First-principles data

Interstitial H adjacent to an Ag dopant on a Zn site in B4 zinc oxide (global-minimum configuration found for each charge state) was studied in HSE (remark: not checked against measurements), where its change in formation energy at a hydrostatic volume change of -1.5% (charge +1, Fermi level at the valence band top) equals 180 meV, its change in formation energy at a hydrostatic volume change of +1.5% (charge +1, Fermi level at the valence band top) equals -179 meV, its change in formation energy at -2% biaxial strain in the (001) plane (charge +1, Fermi level at the valence band top) equals 451 meV, its change in formation energy at +2% biaxial strain in the (001) plane (charge +1, Fermi level at the valence band top) equals -456 meV, its change in formation energy at -1% strain under uniaxial stress along [100] in the most favourable orientation (charge +1, Fermi level at the valence band top) equals 71 meV and its change in formation energy at +1% strain under uniaxial stress along [100] in the most favourable orientation (charge +1, Fermi level at the valence band top) equals -65 meV.